formula; symmetry; functional; result
Sr4PN3; Cm; HSE06; calculated band-gap energy 0.0 eV
TiNbMo3; R3m; MACE-MPA-0 (machine-learned potential); average volume per atom 16 Å3/atom